compound & system & theory & remark & segregation energy from the film's middle (negative if favorable) [eV per Sc] \\
\hline
free-standing (001) slab of monoclinic (P21/c) Hf₀.₅Zr₀.₅O₂ with 6 cation layers & Hf and Zr in alternate planes, 2×1 cell, bare, doped with 2 Sc for Hf and 1 O vacancy per 53 Å² cell, dopants in the outermost cation layer at the face with the lower vacuum level before doping & LDA on r²SCAN+rVV10 geometries & the same calculation in r2SCAN+rVV10 missed its lab check & -0.904 \\